Simulation summary

* rhombohedral N₂Zr₃ in R3̄c: GAM energy of formation -0.92 eV per atom
* monoclinic N₁₀Nb₅Ta in Cm: DFT (PBEsol) hole mass (harmonic mean over directions) 0.539 m_e, shear modulus (Hill average) 91.73 GPa, Young's modulus (Hill average) 243.8 GPa, highest zone-centre vibration of the computed cell 840.5 cm⁻¹, energy of mixing from Ta3N5 and Nb3N5 in the Cmcm structure 0.973 meV/atom, Poisson's ratio (Hill average) 0.329
* orthorhombic Bi₂Mn in Pnnm, fixed MnSb₂ cell: optB86b-vdW net moment 0.33 μB per atom
* tetragonal Cu₄Ni in I4/m: EAM (force field) (remark: without LO-TO splitting) top optical phonon 243 cm⁻¹
* tetragonal HfO₂ in P4₂/nmc, under biaxial strain of -3% in the (110) plane: r2SCAN meta-GGA lowest optical phonon at the zone centre (negative if imaginary) 108.5 cm⁻¹, mean lattice thermal conductivity at 300 K 7.670 W/(m K), lattice thermal conductivity across the c axis at 300 K 8.343 W/(m K), lattice thermal conductivity along the c axis at 300 K 6.322 W/(m K), mean lattice thermal conductivity at 300 K with a single isotope of each element 7.680 W/(m K) [measured: unstrained HfO2 (monoclinic, P21/c): thermal conductivity = 1.67 W/(m K) (311 K); unstrained HfO2 (phase not stated): thermal conductivity = 1.14 W/(m K) (298 to 698 K)]
* rhombohedral Se₂SnZn in R3m: HSE06 hybrid DFT calculated smallest direct gap 1.005 eV, hole mass (harmonic mean over directions) 0.319 m_e
* monoclinic As₂BIn₂N in Cm: DFT (PBEsol) elastic Debye temperature 329.9 K
* tetragonal NiPtRu₂ in P4mm: MACE-MPA-0 (machine-learned potential) shear modulus (Hill average) 126.5 GPa, Young's modulus (Hill average) 320.5 GPa, elastic constant C11 442.6 GPa, elastic constant C12 107.6 GPa, elastic constant C13 165.9 GPa, elastic constant C33 309.8 GPa